transition-state theory on rev-vdW-DF2 on r2SCAN+rVV10 geometries predicts that one CO2 molecule in organosilicate glass (SiCOH) with 25% of its bridges as Si-CH2-Si (Si32C16O48H32 model) (remark: not checked against measurements; the glass is a bond-switching model; may hold only below about 10^4 Pa; uncertain by an order of magnitude or more; a real film may be far more permeable; in some cells a lower path may be missing) has a base-10 logarithm of the dilute-gas permeability P in mol/(m s Pa) at 25 °C, median across 5 cells of -25.7.
ωB97M-V/SMD//B3LYP-D4 gives the intermediate in the aqueous cleavage of the Si-Si bond of SiH(SiH3)2-SiH3 (a cluster model of silicon) by water (3 further explicit waters, in pure water, direct path with no adduct; at this point: with the bond broken and a new group on the center) a Wiberg bond order (WBO) of the silicon–silicon bond to the leaving group of 0.03, a charge of the central Si in Knizia's intrinsic atomic orbital scheme of 0.65 e, an IAO atomic charge on the departing Si atom of -0.21 e and a Si-O Wiberg bond order (new bond) of 0.72.